First-principles data

crystal & space group & system & functional & remark & result & observed \\
\hline
tetragonal CoNiCu & I4mm & (100) surface, slab thickness = 4.9 Å & DFT-r2SCAN & - & net spin moment 0.89 Bohr magnetons per atom & - \\
Mg3P2 & P-3m1 & - & DFT-PBE & - & calculated direct band gap 1.849 eV & Mg3P2 (Ia-3): band gap = 1.6 eV (approximate value) \\
rhombohedral Zr$_{2}$CN & R$\bar{3}$m & B dopant on a C site (BC), substituted fraction x = 1/7 & DFT-PBEsol & - & a 3.272 Å; unit-cell parameter c 16.04 Å; average nearest-neighbor distance at the 6-coordinate dopant site 2.337 Å; relative change in mean atomic volume 0.813 % & - \\
orthorhombic MoSiO$_{4}$ & Cmmm & F dopant on an O site (FO) (next to 1 Si), 12.5% F doping & DFT-PBEsol & doubtful: the cells may differ in a second way, such as a distortion that only some of them made, so their differences needn't come from the stated change & a 6.370 Å; b-axis lattice constant 6.752 Å; unit-cell parameter c 2.708 Å; ⟨d$_{NN}$⟩ at the dopant site 2.087 Å; relative change in mean atomic volume 4.388 % & - \\